DFT results

We ran HSE06 on Ba2TiGeO6 (Fm-3m) and found that its theoretical electronic band gap is 4.09 eV. When TlZn2SbTe4 (P-3m1) is calculated with HSE06, the theoretical electronic band gap is 1.05 eV. We ran HSE06 on B2TeO6 (R-3) and found that its theoretical electronic band gap is 5.20 eV. We ran r²SCAN on BaAuH3 (Pm-3m) and found that its theoretical electronic band gap is 0.00 eV. We ran r²SCAN on RbCN (Pmmn) and found that its theoretical electronic band gap is 5.69 eV. When NaGaSeS (Ima2) is calculated with r2SCAN+rVV10, the theoretical electronic band gap is 2.55 eV. We ran r2SCAN+rVV10 on NaLi4InO4 (P2/m) and found that its theoretical electronic band gap is 3.71 eV. When CaI2 (P-3m1) is calculated with G0W0 with spin-orbit coupling, the theoretical electronic band gap is 5.78 eV. Experiment gives it a band gap of 6.0 eV. We ran PBE on NbFeCo2 (P4/mmm) and found that its theoretical electronic band gap is 0.00 eV. When K2ZrF6 (P-62m) is calculated with r2SCAN+rVV10, the theoretical electronic band gap is 7.35 eV. We ran G0W0 with spin-orbit coupling on AuAlSe2 (R-3m) and found that its theoretical electronic band gap is 2.21 eV. We ran HSE06+D3 on Zn2P2Se6 (P-31c) and found that its theoretical electronic band gap is 2.36 eV. When BaAg3Sn (I4mm) is calculated with r²SCAN, the theoretical electronic band gap is 0.00 eV. We ran HSE06 on R-Nb2O5 (C2/m) and found that its theoretical electronic band gap is 3.72 eV. Experiment gives Nb2O5 (phase not stated) a band gap of 3.4 eV (n-type). When Lu4N3 (Pm-3m) is calculated with r²SCAN, the theoretical electronic band gap is 0.00 eV. We ran HSE06 on Ba3Zr2Te3S4 (I4/mmm) and found that its theoretical electronic band gap is 0.79 eV. We ran r2SCAN+rVV10 on SrLaSb (I4/mmm) and found that its theoretical electronic band gap is 0.00 eV. When Ba2LuPaO6 (Fm-3m) is calculated with HSE06, the theoretical electronic band gap is 5.40 eV. We ran HSE06 on KCrSnSe4 (Pm) and found that its theoretical electronic band gap is 1.11 eV. When GaAl4Sb5O20 (C2/m) is calculated with DD-r2SCANH with spin-orbit coupling, the theoretical electronic band gap is 5.05 eV. We ran r²SCAN on LiZnGa (P-3m1) and found that its theoretical electronic band gap is 0.00 eV. We ran HSE06 on Ga4GeSiS4 (R3m) and found that its theoretical electronic band gap is 1.29 eV. We ran HSE06 on DyBi2O4I (P4/mmm) (remark: 4f levels left out) and found that its theoretical electronic band gap is 2.15 eV. When LuCuO2 (R-3m) is calculated with DD-r2SCANH with spin-orbit coupling, the theoretical electronic band gap is 4.51 eV.